Simulation summary

Mo2CuAl9 (P312), neutral Al vacancy (site 3 of 4), 36-atom cell, from the pure elements
functional: r²SCAN+SOC
remark: doubtful: it includes the strain energy of another functional's geometry
defect formation enthalpy ΔHf: 2.09 eV

NbRh2Cu (P4/mmm, no. 123), Nb_Cu (q = 0), 32-atom cell, from the pure elements
functional: HSE06
remark: doubtful: it includes the strain energy of another functional's geometry
defect formation enthalpy ΔHf: 0.59 eV

TiIrCo2 (P4/mmm, no. 123), Va_Ti (q = 0), 32-atom cell, from the pure elements
functional: PBEsol
defect formation enthalpy ΔHf: 4.77 eV

Rh2CuAl (P4/mmm, no. 123), Cu_Rh (q = 0), 32-atom cell, from the pure elements
functional: r2SCAN
defect formation enthalpy ΔHf: 0.46 eV

In3GaP2Sb2 (R3m, no. 160), In_Ga (q = 0), 32-atom cell, from the pure elements
functional: r²SCAN+D3(BJ)
defect formation enthalpy ΔHf: 0.27 eV

Cs2NiCl5 (I4mm, no. 107), Va_Cs (q = 0), 32-atom cell, from the pure elements
functional: optB86b-vdW
remark: doubtful: it includes the strain energy of another functional's geometry
defect formation enthalpy ΔHf: 5.26 eV

SrBe2P2 (I4/mmm), neutral P vacancy, 25-atom cell, from the pure elements
functional: PBEsol
defect formation enthalpy ΔHf: 3.00 eV

TiTaMo2 (P4mm), neutral H interstitial, 32-atom cell, from the pure elements
functional: HSE06
remark: doubtful: it includes the strain energy of another functional's geometry
defect formation enthalpy ΔHf: -0.73 eV

Nb3CN2 (Cmc2_1, no. 36), N_C (q = 0), 24-atom cell, from the pure elements
functional: revTPSS
remark: doubtful: it includes the strain energy of another functional's geometry
defect formation enthalpy ΔHf: -1.17 eV

Sr4HfCoO8 (Cmmm, no. 65), Va_Sr (q = 0) (site 1 of 2), 28-atom cell, from the pure elements
functional: PBEsol
defect formation enthalpy ΔHf: 7.21 eV

Zr6AuBi2 (P31m), neutral H interstitial, 27-atom cell, from the pure elements
functional: r2SCAN
defect formation enthalpy ΔHf: -0.60 eV

HfZr3N2 (P-3m1), neutral N vacancy (next to 6 Zr), 36-atom cell, from the pure elements
functional: PBEsol
defect formation enthalpy ΔHf: 4.07 eV

Cs4HClBr2 (P2/m, no. 10), Va_H (q = 0), 32-atom cell, from the pure elements
functional: PBEsol
defect formation enthalpy ΔHf: 0.62 eV

Ga6AlP6As (R3m, no. 160), P_Ga (q = 0) (site 5 of 6), 42-atom cell, from the pure elements
functional: LDA
remark: doubtful: it includes the strain energy of another functional's geometry
defect formation enthalpy ΔHf: 2.68 eV

Mo2P3As (Cm, no. 8), Va_As (q = 0), 36-atom cell, from the pure elements
functional: PBEsol
defect formation enthalpy ΔHf: 2.94 eV

ScPdCu (Cmcm, no. 63), Sc_Cu (q = 0), 36-atom cell, from the pure elements
functional: PBEsol
defect formation enthalpy ΔHf: -0.29 eV

Pt4Ag5 (I4/mmm, no. 139), Ag_Pt (q = 0), 27-atom cell, Ag-rich
functional: PBEsol
defect formation enthalpy ΔHf: -0.14 eV

Ga7AlSe6S2 (P3m1, no. 156), Va_Ga (q = 0) (site 4 of 7), 48-atom cell, from the pure elements
functional: mBEEF
remark: doubtful: it includes the strain energy of another functional's geometry
defect formation enthalpy ΔHf: 2.87 eV

LaRu2Ga2B (P4/mmm), neutral Ga vacancy, 24-atom cell, from the pure elements
functional: HSE06
remark: doubtful: it includes the strain energy of another functional's geometry
defect formation enthalpy ΔHf: 3.10 eV

CsZnAs (P-6m2), neutral Zn vacancy, 36-atom cell, from the pure elements
functional: MACE-MPA-0 (machine-learned potential)
defect formation enthalpy ΔHf: 1.50 eV

VCl3 (P-31m, no. 162), Cu_i (q = 0), 24-atom cell, V-rich
functional: rVV10
defect formation enthalpy ΔHf: 0.45 eV

KAgC2 (P4/mmm), neutral Ag vacancy, 32-atom cell, from the pure elements
functional: MACE-MPA-0 (machine-learned potential)
defect formation enthalpy ΔHf: 1.78 eV

K2CdAsH (P2_1/m, no. 11), Cd_i (q = 0), 30-atom cell, from the pure elements
functional: PBEsol
remark: doubtful: it relaxed to a cell whose proportions differ from the given one's by over 8%
defect formation enthalpy ΔHf: 1.69 eV

La3GaO (P4/mmm, no. 123), Ga_i (q = 0), 25-atom cell, from the pure elements
functional: HSE06
remark: doubtful: it includes the strain energy of another functional's geometry
defect formation enthalpy ΔHf: 0.52 eV